{"compound": "BaCdC8", "space_group": "Pmmm", "method": "r²SCAN", "magnetic moment per atom [μB/atom]": 0.00}
{"compound": "Rh3Sb", "space_group": "Pm-3m", "method": "r²SCAN", "magnetic moment per atom [μB/atom]": 0.00}
{"compound": "Li2TlFeF6", "space_group": "R-3", "method": "r2SCAN+U", "remark": "the magnetic order is undecided", "magnetic moment per atom [μB/atom]": 0.00}
{"compound": "Zn4P5I", "space_group": "I-4", "method": "r²SCAN", "magnetic moment per atom [μB/atom]": 0.00}
{"compound": "RbSnBi", "space_group": "P-6m2", "method": "r2SCAN+rVV10", "magnetic moment per atom [μB/atom]": 0.00}
{"compound": "ThZr(CN2)N2", "space_group": "R3m", "method": "r²SCAN", "magnetic moment per atom [μB/atom]": 0.00}
{"compound": "NaSr3SbO6", "space_group": "R-3c", "method": "r²SCAN", "magnetic moment per atom [μB/atom]": 0.00}
{"compound": "Hf3NiH4", "space_group": "P4/mmm", "method": "r²SCAN", "magnetic moment per atom [μB/atom]": 0.00}
{"compound": "Li2LaSbSe4", "space_group": "C2", "method": "r²SCAN", "magnetic moment per atom [μB/atom]": 0.00}
{"compound": "Li12BaGe4", "space_group": "Im-3", "method": "r²SCAN", "remark": "the magnetic order is undecided", "magnetic moment per atom [μB/atom]": 0.07}
{"compound": "Ca2ScP2F", "space_group": "P-3m1", "method": "r²SCAN", "magnetic moment per atom [μB/atom]": 0.00}
{"compound": "Sc2Ir3AgCd2", "space_group": "P4/mmm", "method": "r²SCAN", "magnetic moment per atom [μB/atom]": 0.00}